compound, theory, remark, result, measured
I41/amd WB(001) on Pm-3m SrZrO3(100), r2SCAN+rVV10 with HSE06 band edges, this method failed a lab check: a barrier's change between two metals on one substrate, n-SBH 1.94 eV; p-SBH 2.91 eV, -
Ir(100)–single-layer PtS₂ interface, r2SCAN+rVV10 with HSE06 band edges, "the sheet didn't stay whole; this method failed a lab check: a barrier's change between two contacts, against spectra", n-SBH 1.20 eV; p-SBH 1.45 eV, -
Sb(011̄2)–single-layer phosphorene interface, r2SCAN+rVV10 with HSE06 band edges, "this method failed a lab check: a barrier's change between two contacts, against spectra", n-SBH 0.510 eV; p-SBH 1.01 eV, -
ZrO2-ended BaZrO₃(001) (cubic perovskite structure) with a Sn(100) overlayer, r2SCAN+rVV10 with HSE06 band edges, -, n-SBH 1.59 eV, -
"fcc Cu(100) on a hexagonal GaN(101̄0) substrate, fit 2", r2SCAN+rVV10 with HSE06 band edges, this method failed a lab check: a barrier's change between two metals on one substrate, n-SBH 1.39 eV; p-SBH 1.81 eV, "Cu on GaN: Schottky barrier for electrons 1.15 eV (film, 5e+17 carriers per cm³, 298 K, n-type, I-V)"
TiSi₂(111) [Fddd] on an anti-Ruddlesden–Popper Ca₄Bi₂O(001) substrate, r2SCAN+rVV10 with HSE06 band edges, this method failed a lab check: a barrier's change between two metals on one substrate, n-SBH 0.966 eV; p-SBH -0.0430 eV, -
tetragonal NbPd₃(112) on an orthorhombic AlInN₂(010) [wurtzite (10-10)] substrate, r2SCAN+rVV10 with HSE06 band edges, this method failed a lab check: a barrier's change between two metals on one substrate, n-SBH 0.353 eV; p-SBH 2.16 eV, -
cubic SrMg(100) on a rock-salt MgO(100) substrate, r2SCAN+rVV10 with HSE06 band edges, this method failed a lab check: a barrier's change between two metals on one substrate, n-SBH 2.46 eV; p-SBH 4.23 eV, -
hexagonal Cr₂AlC(0001) on a trigonal Nd₂O₂S(0001) substrate, r2SCAN+rVV10 with HSE06 band edges, this method failed a lab check: a barrier's change between two metals on one substrate; 4f levels left out, n-SBH 0.979 eV; p-SBH 2.91 eV, -
P-3m1 Ag2F(01-11) on P63mc ZnS(10-10), r2SCAN+rVV10 with HSE06 band edges, this method failed a lab check: a barrier's change between two metals on one substrate, n-SBH 2.00 eV; p-SBH 1.44 eV, -
"hexagonal YGa₂(0001) on a trigonal Ge₂As₂Te₅(0001) substrate, fit 2", r2SCAN+rVV10 with HSE06 band edges, this method failed a lab check: a barrier's change between two metals on one substrate, n-SBH -0.160 eV; p-SBH 0.611 eV, -
Im-3m Na(111) on Fm-3m Na2Te(111), r2SCAN+rVV10 with HSE06 band edges, this method failed a lab check: a barrier's change between two metals on one substrate, n-SBH 0.328 eV; p-SBH 2.39 eV, -